the reaction CH2CCHCCH* + O* → CHCCHCCH* + OH* on Mo(321) was studied in harmonic transition-state theory on rev-vdW-DF2 (remark: this method missed its lab check on barriers), where its lg(kf/s⁻¹) at 200 °C, site-normalised, unit coverages equals 2.8, its lg(kf/s⁻¹) at 300 °C, site-normalised, unit coverages equals 4.5, its lg(kf/s⁻¹) at 400 °C, site-normalised, unit coverages equals 5.7 and its log10 of the reverse rate coefficient in s⁻¹ per surface site at 300 °C, for unit coverages of the reacting species equals 6.9.

the reaction Ru(EtCp)(dmpd)* → Ru(dmpd)* + (EtCp)* on Ru(0001) precovered with 3.8 NH per nm² (1.59 nm² cell, dmpd: 2,4-dimethylpentadienyl) was studied in harmonic transition-state theory on optB88-vdW//rev-vdW-DF2 (remark: the same calculation in rev-vdW-DF2 missed its lab check on clean surfaces' barriers; the saddle is mainly another motion than the bond's breaking; may be too fast, as any rise to the separated fragments isn't counted), where its log10 of the forward rate coefficient in s⁻¹ at 200 °C equals 1.5, its log10 of the forward rate coefficient in s⁻¹ at 300 °C equals 3.5 and its log10 of the forward rate coefficient in s⁻¹ at 400 °C equals 4.9.

Within harmonic transition-state theory on r2SCAN+rVV10//rev-vdW-DF2, the step in which adsorbed CH2C and adsorbed O react to give adsorbed CHC and adsorbed OH on Pt(111) (remark: the same calculation in rev-vdW-DF2 missed its lab check on barriers) is found to have a lg(kf/s⁻¹) at 200 °C, site-normalised, unit coverages of -2.6, a lg(kf/s⁻¹) at 300 °C, site-normalised, unit coverages of 0.2, a lg(kf/s⁻¹) at 400 °C, site-normalised, unit coverages of 2.2 and a log10 of the reverse rate coefficient in s⁻¹ per surface site at 300 °C, for unit coverages of the reacting species of 7.1.

CHCCHCHC* → CCHCHC* + CH* on Al-terminated γ-TiAl(110) was studied in harmonic transition-state theory on optB88-vdW//rev-vdW-DF2 (remark: the same calculation in rev-vdW-DF2 missed its lab check on barriers), where its log10 of the forward rate coefficient in s⁻¹ at 200 °C equals 9.1, its log10 of the forward rate coefficient in s⁻¹ at 300 °C equals 9.9, its log10 of the forward rate coefficient in s⁻¹ at 400 °C equals 10.5 and its log10 of the reverse rate coefficient in s⁻¹ per surface site at 300 °C, for unit coverages of the reacting species equals 4.6.

Within harmonic transition-state theory on r2SCAN+rVV10//rev-vdW-DF2, the reaction cyclo[CH2CH2CH2CHCH2CH2CHCH]* → cod* + H* on Si-terminated PtSi(011) (axes b < a < c) (cod: 1,5-cyclooctadiene) (remark: the same calculation in rev-vdW-DF2 missed its lab check on barriers) is found to have a log10 of the forward rate coefficient in s⁻¹ at 200 °C of -6.5, a log10 of the forward rate coefficient in s⁻¹ at 300 °C of -3.0, a log10 of the forward rate coefficient in s⁻¹ at 400 °C of -0.6 and a log10 of the reverse rate coefficient in s⁻¹ per surface site at 300 °C, for unit coverages of the reacting species of -3.6.

the reaction CH3C(CH2)NCCH2* → CH3C(CH)NCCH2* + H* on Si-terminated CoSi2(111) was studied in harmonic transition-state theory on r2SCAN+rVV10//rev-vdW-DF2 (remark: the same calculation in rev-vdW-DF2 missed its lab check on barriers), where its log10 of the forward rate coefficient in s⁻¹ at 200 °C equals 10.5, its log10 of the forward rate coefficient in s⁻¹ at 300 °C equals 10.9, its log10 of the forward rate coefficient in s⁻¹ at 400 °C equals 11.1, its log10 of the reverse rate coefficient in s⁻¹ per surface site at 300 °C, for unit coverages of the reacting species equals 7.7 and its log10 of the fraction of gas-phase collisions with the surface that lead to reaction at 300 °C equals 0.0.

the loss of one F atom from adsorbed IrF6 to the Ir(211) surface, leaving IrF5* and F* was studied in harmonic transition-state theory on rev-vdW-DF2 (remark: this method missed its lab check on barriers), where its log10 of the forward rate coefficient in s⁻¹ at 200 °C equals 12.4, its log10 of the forward rate coefficient in s⁻¹ at 300 °C equals 12.4, its log10 of the forward rate coefficient in s⁻¹ at 400 °C equals 12.4, its log10 of the reverse rate coefficient in s⁻¹ per surface site at 300 °C, for unit coverages of the reacting species equals -1.5 and its log10 of the fraction of gas-phase collisions with the surface that lead to reaction at 300 °C equals 0.0.

Within harmonic transition-state theory on optB88-vdW//rev-vdW-DF2, the reaction Co(Me-amd)* → Co* + Me-amd* on Al/Co-terminated CoAl(110) (Me-amd: N,N'-dimethylacetamidinate) (remark: the same calculation in rev-vdW-DF2 missed its lab check on barriers; the program warned about an electronic state) is found to have a log10 of the forward rate coefficient in s⁻¹ at 200 °C of 11.0, a log10 of the forward rate coefficient in s⁻¹ at 300 °C of 11.4, a log10 of the forward rate coefficient in s⁻¹ at 400 °C of 11.6 and a log10 of the reverse rate coefficient in s⁻¹ per surface site at 300 °C, for unit coverages of the reacting species of 8.9.

the reaction Ni(CH2CHCH2)(Cp)* + H* → Ni(Cp)* + CH3CHCH2* on Ni-terminated δ-Ni2Si(100) (axes b < a < c) was studied in harmonic transition-state theory on r2SCAN+rVV10//rev-vdW-DF2 (remark: the same calculation in rev-vdW-DF2 missed its lab check on barriers; only an estimate, as no saddle converged), where its lg(kf/s⁻¹) at 200 °C, site-normalised, unit coverages equals 4.5, its lg(kf/s⁻¹) at 300 °C, site-normalised, unit coverages equals 6.0, its lg(kf/s⁻¹) at 400 °C, site-normalised, unit coverages equals 7.1 and its log10 of the reverse rate coefficient in s⁻¹ per surface site at 300 °C, for unit coverages of the reacting species equals 1.3.

Within harmonic transition-state theory on optB88-vdW//rev-vdW-DF2, the transfer of one fluorine atom from adsorbed Mo(NH3)F4 to the Mo/N-terminated β-Mo2N(001) surface to leave adsorbed Mo(NH3)F3 (remark: the same calculation in rev-vdW-DF2 missed its lab check on barriers) is found to have a log10 of the forward rate coefficient in s⁻¹ at 200 °C of 1.9, a log10 of the forward rate coefficient in s⁻¹ at 300 °C of 3.8, a log10 of the forward rate coefficient in s⁻¹ at 400 °C of 5.2 and a log10 of the reverse rate coefficient in s⁻¹ per surface site at 300 °C, for unit coverages of the reacting species of 5.3.

Within harmonic transition-state theory on r2SCAN+rVV10//rev-vdW-DF2, the reaction CHCCHCCH* → CHCCHCC* + H* on Al/Ir-terminated IrAl(110) (remark: the same calculation in rev-vdW-DF2 missed its lab check on barriers; a much lower path may exist) is found to have a log10 of the forward rate coefficient in s⁻¹ at 200 °C of 0.9, a log10 of the forward rate coefficient in s⁻¹ at 300 °C of 3.2, a log10 of the forward rate coefficient in s⁻¹ at 400 °C of 4.8 and a log10 of the reverse rate coefficient in s⁻¹ per surface site at 300 °C, for unit coverages of the reacting species of 1.3.

Within harmonic transition-state theory on RPBE//rev-vdW-DF2, the reaction HF* → F* + H* on Si-terminated hexagonal MoSi2(10-11) is found to have a log10 of the forward rate coefficient in s⁻¹ at 200 °C of 7.0, a log10 of the forward rate coefficient in s⁻¹ at 300 °C of 7.7, a log10 of the forward rate coefficient in s⁻¹ at 400 °C of 8.2, a log10 of the reverse rate coefficient in s⁻¹ per surface site at 300 °C, for unit coverages of the reacting species of -1.7 and a log10 of the fraction of gas-phase collisions with the surface that lead to reaction at 300 °C of -5.6.

Within harmonic transition-state theory on RPBE//rev-vdW-DF2, the reaction AlH(N(CH3)2)2* → Al(N(CH3)2)2* + H* on Al/Rh-terminated RhAl(110) is found to have a log10 of the forward rate coefficient in s⁻¹ at 200 °C of 13.0, a log10 of the forward rate coefficient in s⁻¹ at 300 °C of 13.1, a log10 of the forward rate coefficient in s⁻¹ at 400 °C of 13.1, a log10 of the reverse rate coefficient in s⁻¹ per surface site at 300 °C, for unit coverages of the reacting species of 12.9 and a log10 of the fraction of gas-phase collisions with the surface that lead to reaction at 300 °C of 0.0.

Within harmonic transition-state theory on RPBE//rev-vdW-DF2, the reaction AlH3(N(CH3)3)* → AlH2(N(CH3)3)* + H* on Al-terminated Al3Ta(110) (remark: the saddle is mainly another motion than the bond's breaking) is found to have a log10 of the forward rate coefficient in s⁻¹ at 200 °C of 10.2, a log10 of the forward rate coefficient in s⁻¹ at 300 °C of 10.8, a log10 of the forward rate coefficient in s⁻¹ at 400 °C of 11.3 and a log10 of the fraction of gas-phase collisions with the surface that lead to reaction at 300 °C of -0.8.

the reaction cyclo[C(CHCH3)CHCHCHCH]* → cyclo[C(CHCH3)CCHCHCH]* + H* on Si-terminated NiSi2(111) was studied in harmonic transition-state theory on r2SCAN+rVV10//rev-vdW-DF2 (remark: the same calculation in rev-vdW-DF2 missed its lab check on barriers), where its log10 of the forward rate coefficient in s⁻¹ at 200 °C equals -2.4, its log10 of the forward rate coefficient in s⁻¹ at 300 °C equals 0.3, its log10 of the forward rate coefficient in s⁻¹ at 400 °C equals 2.2, its log10 of the reverse rate coefficient in s⁻¹ per surface site at 300 °C, for unit coverages of the reacting species equals 3.3 and its log10 of the fraction of gas-phase collisions with the surface that lead to reaction at 300 °C equals 0.0.

the reaction NH3* + Cl* → NH2* + HCl* on Si-terminated TaSi2(10-12) was studied in harmonic transition-state theory on r2SCAN+rVV10//rev-vdW-DF2 (remark: the same calculation in rev-vdW-DF2 missed its lab check on barriers), where its lg(kf/s⁻¹) at 200 °C, site-normalised, unit coverages equals 0.0, its lg(kf/s⁻¹) at 300 °C, site-normalised, unit coverages equals 2.4, its lg(kf/s⁻¹) at 400 °C, site-normalised, unit coverages equals 4.0 and its log10 of the reverse rate coefficient in s⁻¹ per surface site at 300 °C, for unit coverages of the reacting species equals 7.4.